Calculated properties

## quartz (SiO2) in P3221, (0001) face, slab thickness = 9.1 Å
HSE06@PBE results
ionisation energy: 9.7 eV
experimental value: SiO2 (amorphous): ionisation energy = 9.4 eV

## W3S5Se in Cm, sheet, 2 layers
PBE+D3(BJ) results
remark: doubtful
ionisation energy: 4.9 eV

## Bi2Sb2Se3Te3, sheet
DFT-PBE results
remark: doubtful
ionisation energy: 5.7 eV

## AlGa3N4(010) in Cm, slab thickness = 7.9 Å
HSE06@PBE results
ionisation energy: 6.5 eV

## BaCO3 in R3m, (11-20) surface, 8.1 Å film
HSE06@PBE results
ionisation energy: 6.4 eV

## LiP5(100) in Pna21, slab thickness = 15.7 Å
DFT (LDA) results
ionisation energy: 4.7 eV

## Zn2SSe(10-10) in P63mc, slab thickness = 16.8 Å
DFT-PBEsol results
ionisation energy: 5.5 eV

## ZrSSe in P3m1, sheet, 1 layer
DFT (LDA) results
ionisation energy: 6.1 eV

## rhombohedral Bi2Se3 in R-3m, ultrathin sheet, number of layers: 1
DFT-r2SCAN results
ionisation energy: 6.2 eV

## MgI2, ultrathin sheet
DFT-PBEsol results
ionisation energy: 6.4 eV

## Ba2CdAs2 in Cmc21, (100) surface, 6.8 Å film
DFT-r2SCAN results
ionisation energy: 3.4 eV

## 2H-SiC(11-20), H-capped slab of thickness 9.3 Å
DFT-PBEsol results
ionisation energy: 5.1 eV